{"formula": "silicon", "sg": "Fd3̄m", "case": "ordered alloy with O substituting for 1 of 16 Si atoms, Si₁₅O, Imm2, net charge 0, shear plane (111), shear direction [112̄], other σij = 0", "xc": "r²SCAN", "remark": "the cell distorts with no load, and only one orientation of that was followed", "elastic strain energy per atom at a shear strain of 1.4% [meV/atom]": 0.6, "elastic strain energy per atom at a shear strain of 3.5% [meV/atom]": 3.4, "elastic strain energy per atom at a shear strain of 7% [meV/atom]": 13.4, "elastic strain energy per atom at a shear strain of 10.5% [meV/atom]": 29.3, "elastic strain energy per atom at a shear strain of 14% [meV/atom]": 50.5, "elastic strain energy per atom at a shear strain of 17.5% [meV/atom]": 76.2}